Computed values

We ran r²SCAN+rVV10 on TlI (Cmcm) and found that its gap slope with pressure is -78.5 meV/GPa, its calculated gap slope with log volume is 1.49 eV, its calculated least direct gap slope with log volume is 1.51 eV and its hydrostatic bulk modulus is 19.0 GPa. In experiments on it, the bulk modulus is 17.1 GPa.
When Sr2Ti3O8 (C2/m) is calculated with r2SCAN, the gap slope with pressure is 10.4 meV/GPa, the calculated gap slope with log volume is -1.36 eV, the calculated least direct gap slope with log volume is -1.49 eV and the hydrostatic bulk modulus is 130 GPa.
We ran r2SCAN on K2Y4Cu4Se9 (C2/m) and found that its gap slope with pressure is -44.2 meV/GPa, its calculated gap slope with log volume is 2.20 eV, its calculated least direct gap slope with log volume is 1.67 eV and its hydrostatic bulk modulus is 49.8 GPa.
We ran r²SCAN+rVV10 on C3H8Cl5N2NaO2Os (P-1) and found that its gap slope with pressure is -21.2 meV/GPa, its calculated gap slope with log volume is 0.34 eV, its calculated least direct gap slope with log volume is 0.26 eV, its log moment slope with log volume is 0.13 and its hydrostatic bulk modulus is 16.2 GPa.
We ran r²SCAN+U+rVV10 on MnCr2O8 (P-3) and found that its gap slope with pressure is 24.2 meV/GPa, its calculated gap slope with log volume is -0.73 eV, its calculated least direct gap slope with log volume is -0.56 eV, its log moment slope with log volume is 0.02 and its hydrostatic bulk modulus is 30.4 GPa.
We ran r²SCAN+rVV10 on Ba2ZnZrSe5 (Cmc21) and found that its gap slope with pressure is -46.3 meV/GPa, its calculated gap slope with log volume is 2.03 eV, its calculated least direct gap slope with log volume is 1.68 eV and its hydrostatic bulk modulus is 43.7 GPa.
When NaYCr2O8 (I-4m2) is calculated with r2SCAN, the gap slope with pressure is -8.5 meV/GPa, the calculated gap slope with log volume is 0.72 eV, the calculated least direct gap slope with log volume is 0.72 eV and the hydrostatic bulk modulus is 84.6 GPa.
When C14H11N2O11Tb (P-1) is calculated with r²SCAN+rVV10 (remark: 4f levels left out), the gap slope with pressure is -55.4 meV/GPa, the calculated gap slope with log volume is 1.28 eV, the calculated least direct gap slope with log volume is 0.86 eV and the hydrostatic bulk modulus is 23.1 GPa.
We ran r²SCAN+rVV10 on C24H32Br2N4O6 (P-1) and found that its gap slope with pressure is -85.5 meV/GPa, its calculated gap slope with log volume is 1.00 eV, its calculated least direct gap slope with log volume is 1.00 eV and its hydrostatic bulk modulus is 11.7 GPa.
When Ag2ZnO4 (I41/a) is calculated with r2SCAN, the gap slope with pressure is 7.4 meV/GPa, the calculated gap slope with log volume is -0.79 eV, the calculated least direct gap slope with log volume is -1.72 eV and the hydrostatic bulk modulus is 108 GPa.
When Mg4CdS5 (P3m1) is calculated with r2SCAN, the gap slope with pressure is 39.0 meV/GPa, the calculated gap slope with log volume is -2.33 eV, the calculated least direct gap slope with log volume is -2.33 eV and the hydrostatic bulk modulus is 59.7 GPa.
We ran r²SCAN+U on Ni5(PO4)4 (P-1) and found that its gap slope with pressure is 29.8 meV/GPa, its calculated gap slope with log volume is -2.17 eV, its calculated least direct gap slope with log volume is -1.82 eV, its log moment slope with log volume is 0.70 and its hydrostatic bulk modulus is 72.8 GPa.